Calculations on a vacancy on the tantalum sublattice in TaI2Cl2 (Immm, no. 71) (at the chemical potentials of the host's decomposition phases) with r2SCAN+rVV10 with HSE06 band edges yield a formation energy with Fermi level at valence band top (charge +1) of 4.41 eV and a formation energy with Fermi level at valence band top (charge 0) of 5.00 eV.
Calculations on a neutral vacancy on the boron sublattice in cementite-type triiron boride (B-rich) with r²SCAN yield a defect formation energy of 1.75 eV.
With HSE06, we obtain for a vacancy on the oxygen sublattice in β-calcium tetraborate (site 2a: 0 0.78 0.6) a transition level above valence band (+2/0) of 4.01 eV, a transition level below conduction band (+2/0) of 4.58 eV, a transition level above valence band (0/-1) of 5.93 eV, a transition level below conduction band (0/-1) of 2.66 eV, a transition level above valence band (-1/-2) of 6.14 eV and a transition level below conduction band (-1/-2) of 2.45 eV.
Calculations on a substitutional nitrogen impurity at the oxygen site next to a substitutional silicon impurity at the scandium site in cubic scandium(III) oxide with r²SCAN (remark: N_O–Si_Sc(+6) may not be converged; the host may rearrange around N_O–Si_Sc(+6)) yield a transition level above valence band (+6/+5) of -0.07 eV.
Calculations on a substitutional manganese impurity at the aluminum site in Ca3Al2Si3O12 (Ia-3d, no. 230) with HSE06 yield a transition level above valence band (+1/0) of 2.14 eV, a transition level below conduction band (+1/0) of 4.92 eV, a transition level above valence band (0/-1) of 3.57 eV and a transition level below conduction band (0/-1) of 3.49 eV.
With r²SCAN, we obtain for the Al_Zn + Zn_Al antisite pair in ZnAl2S4 (zinc aluminum sulfide) (Fd-3m, no. 227) (charge: 0) an energy to exchange two nearby atoms of 0.96 eV.
With r²SCAN, we obtain for Mn at infinite dilution in lautite (CuAsS) (remark: it replaces Cu; with a chemical potential of -0.17 eV for the replaced atom) a heat of solution from its element of -0.29 eV.
Calculations on the (131) face of YNiSi2 (Cmcm, no. 63) (terminated by Ni over Si) with r²SCAN yield a surface energy of 1.43 J/m².
With r²SCAN, we obtain for the (101) face of Sc4SiSe3 (I4/mmm, no. 139) (terminated by a half layer of ScSe over ScSe and ScSi) an outer atoms move out from slab middle (Sc) of -0.31 Å and an outer atoms move out from slab middle (Se) of 0.13 Å.
Calculations on PtSn4 (Ccce, no. 68) with r²SCAN yield a nearest neighbours (Pt–Sn) of 2.80 Å.
With r2SCAN with HSE06 band edges, we obtain for interstitial Si in Bi12SiO20 (I23) (in the growth that favours it most) a formation energy with Fermi level at valence band top (charge +4) of -5.17 eV and a formation energy with Fermi level at valence band top (charge +1) of 2.90 eV.
Calculations on a substitutional aluminum impurity at the magnesium site in Mg3TeSe2 (Cc, no. 9) (4a site (0.03, 0.41, 0.02), most favorable growth conditions for the defect) with r2SCAN+rVV10 with HSE06 band edges (remark: further charges may be stable) yield a formation energy with Fermi level in mid gap of -0.12 eV.
With r²SCAN, we obtain for the (100) surface of CoRh2Se4 (C2/m) (ending in half a plane of Co over 2 Se) a moment within spheres of topmost atoms (Co) of 2.18 μB.
Calculations on a vacancy on the nitrogen sublattice in Mg3BN3 (magnesium boronitride) (P4/mmm, no. 123) (crystallographic site 1c, frac. coords. [0.5, 0.5, 0]) with DD-RSH-CAM (remark: further charges may be stable) yield a transition level above valence band (+3/+2) of 0.60 eV, a transition level below conduction band (+3/+2) of 1.28 eV, a transition level above valence band (+2/+1) of 1.22 eV, a transition level below conduction band (+2/+1) of 0.65 eV, a transition level above valence band (+1/0) of 1.85 eV and a transition level below conduction band (+1/0) of 0.02 eV.
With r2SCAN+rVV10 with HSE06 band edges, we obtain for a substitutional bromine impurity at the sulfur site in Rb2S2 (dirubidium disulfide) (P-62m, no. 189) (Wyckoff position 4h (1/3, 2/3, 0.18)) a transition level above valence band (0/-1) of 1.16 eV and a transition level below conduction band (0/-1) of 1.51 eV.
With HSE06, we obtain for the (001) face of GeV4S8 (I-4m2, no. 119) (terminated by 4 S over 2 V, from the bulk band edges) an electron affinity of 4.96 eV.
Calculations on the (001) surface of WNi4P16 (C2/c) (ending in P over P and NiP) with r²SCAN yield an outer atoms move out from slab middle (P) of -0.09 Å.
With HSE06, we obtain for a substitutional carbon impurity at the antimony site in zincblende indium(III) antimonide a transition level above valence band (0/-1) of 0.02 eV and a transition level below conduction band (0/-1) of 0.35 eV.
With r²SCAN, we obtain for the (011) face of Cu2TiS4 (Imma, no. 74) (terminated by a half layer of CuTi2 over 3 S) a surface energy of 0.49 J/m².
Calculations on the (100) face of Pd(SO4)2 (C2/m, no. 12) (terminated by O over S, O and 2 O, from the bulk band edges) with HSE06 yield an electron affinity of 7.58 eV.
Calculations on Nb vacancy in Au3NbTe4 (P-43m) with r2SCAN+rVV10 with HSE06 band edges (remark: further charges may be stable) yield a transition level above valence band (+1/-1) of 0.30 eV, a transition level below conduction band (+1/-1) of 1.27 eV, a transition level above valence band (-1/-2) of 0.57 eV, a transition level below conduction band (-1/-2) of 1.01 eV, a transition level above valence band (-2/-3) of 0.77 eV and a transition level below conduction band (-2/-3) of 0.80 eV.
With r2SCAN with HSE06 band edges, we obtain for a selenium antisite on the zinc site in cubic zinc(II) selenide (growth conditions most conducive to defect formation) a formation energy with Fermi level in mid gap of 1.79 eV.
Calculations on a substitutional magnesium impurity at the indium site in wolframite indium orthotantalate with r2SCAN with HSE06 band edges (remark: further charges may be stable) yield an emission width at 300 K (electron capture at charge 0) of 0.72 eV.
Calculations on a substitutional silicon impurity at the hafnium site next to the nitrogen interstitial in monoclinic hafnium dioxide with r²SCAN (remark: the host may rearrange around Si_Hf–N_i(-3)) yield a transition level above valence band (-1/-3) of 2.79 eV.